Calculated properties

| Formula | Symmetry | Case | Method | Remark | Result |
|---|---|---|---|---|---|
| w-ZnO(10-10) (wurtzite) following HCl adsorption on the clean surface to θ = 0.7 nm⁻² | - | A = 1.34 nm² per surface cell | RPBE//r2SCAN+rVV10 | - | vacuum potential energy step change from the unmodified surface, relative to the deep-slab potential 0.13 eV |
| single Ti vacancy in amorphous TiSi | - | site average | PBEsol on r2SCAN geometries | not checked against measurements; a learned potential made the glass; sites were chosen for an easy hop of the host's atom | E_vac^f (reference: elemental bulk Ti) 2.37 eV |
| bare Ru(0001) | - | reaction RuCpEt(CO)2 → C9H9O2Ru* + H* (by C-H scission; RuCpEt(CO)2 = dicarbonyl(cyclopentadienyl)(ethyl)ruthenium) at a full inhibitor layer of acetylacetone (enol) (bound by Hacac → C5H7O2* + ½ H2; 2.5 per nm²), less one molecule per cell,, 1.57 nm² cell | r2SCAN+rVV10 | not checked against measurements | TS energy relative to separated reactants -0.84 eV; energy barrier with respect to the adsorbed state 0.08 eV; change in transition-state energy due to the inhibitor (inhibited − uninhibited, most favorable site on each) 2.20 eV; final-state energy with products adsorbed, relative to reactants at infinite separation -1.34 eV |
| amorphous 4:2:3 indium-gallium-zinc oxide | - | O atom (bonded to 2 In and 2 Zn at 1.91 to 2.16 Å), pristine structure from quench run 4 | DFT-r2SCAN | such values missed their lab check; a learned potential made the glass | NQCC C_Q for ¹⁷O -1.66 MHz; electric field gradient asymmetry parameter 0.56 |
| polar orthorhombic (Pca21) Hf0.5Zr0.5O2 with Ge on 6.25% of the cation sites and uncompensated vacancies on 1.56% of the O sites | - | stress-free, one quasi-random Hf15Zr15Ge2O63 cell, single domain, axis 1 the long one and 3 along the polarization as counted from fluorite | DFT-PBEsol | not checked against measurements | piezoelectric tensor component e33 -1.59 C/m²; piezoelectric tensor component e31 -1.61 C/m²; piezoelectric tensor component e32 -1.57 C/m²; piezoelectric tensor component e15 -0.53 C/m²; piezoelectric tensor component e24 0.89 C/m² |
| gas-phase reaction Nb3F15 → 3 NbF5 | - | - | PBE0-D3(BJ) | not checked against measurements | dissociation enthalpy (T = 298 K) 158.0 kJ mol⁻¹; entropy change of the reaction at 298 K and 1 bar 338 J/(mol K) |
| cubic gallium arsenide (GaAs) | F-43m | Si on As's site at the Ga core of the 30° Shockley partial, Burgers vector 1/6⟨112⟩, line along ⟨110⟩, glide plane (111), core structure: glide set, with its core atoms paired along the line, one defect per 16.0 Å of line | HSE06 on r2SCAN geometries | the same calculation in r2SCAN missed its lab check in Si; only the best place tried, as it's hardly bound or is repelled; includes the potential of a charged line, which depends on the cell | defect–dislocation binding energy at midgap EF, q = +1 at the core and q = -1 in the bulk, positive for attraction 0.03 eV |
| monoclinic HfO2 | P2_1/c | ruthenium substituting for hafnium (Ru_Hf), using elemental reference phases for the atomic chemical potentials | DFT-HSE06 | a hybrid suits this metal reservoir poorly; not checked against measurements | formation energy E_f of the defect with charge -2 for a Fermi level at the top of the valence band 15.74 eV; formation energy E_f of the defect with charge -4 for a Fermi level at the top of the valence band 26.17 eV |
| SiH2Cl* dissociation to SiHCl* + H* on Si-terminated PtSi(011) (cell axes ordered b < a < c) | - | - | harmonic transition-state theory on optB88-vdW//rev-vdW-DF2 | the same calculation in rev-vdW-DF2 missed its lab check on barriers | lg(k_fwd/s⁻¹) at 200 °C 6.3; lg(k_fwd/s⁻¹) at 300 °C 7.3; lg(k_fwd/s⁻¹) at 400 °C 8.0; log10 kb (s⁻¹ per site, unit coverages) at 300 °C 5.4 |
| t-Hf0.5Zr0.5O2 (110) slab in vacuum (P42/nmc, 6 cation layers) | - | Miller indices referred to a 3.6 × 3.6 × 5.2 Å cell, alternating Hf and Zr planes, 2 O each replaced by 2 F per surface per 26 Å² cell | r2SCAN+rVV10 | not checked against measurements; it may have no barrier to the lower form; only metastable | percent change in the distance between cation planes 1 and 2 with respect to the bulk (counting inward from each surface and averaging the two) 5.5 %; percent change in the distance between cation planes 2 and 3 with respect to the bulk (counting inward from each surface and averaging the two) -1.7 %; percent change in the distance between cation planes 3 and 4 with respect to the bulk (counting inward from each surface and averaging the two) 0.4 % |
| scission of surface-bound CCHCHC(C)CHC into surface-bound CCHCHCCHC and a carbon adatom on Ir(111) | - | - | optB88-vdW//rev-vdW-DF2 | the same calculation in rev-vdW-DF2 missed its lab check; the saddle is mainly another motion than the bond's breaking | activation barrier relative to the adsorbed reactant 1.51 eV |
| Sn–NH2 bond cleavage in gas-phase Sn(NH2) | - | - | r2SCAN-D4//ωB97X-D3(BJ) | not checked against measurements; an atom's spin-orbit lowering may be too small | bond dissociation energy (BDE) at 0 K 2.97 eV |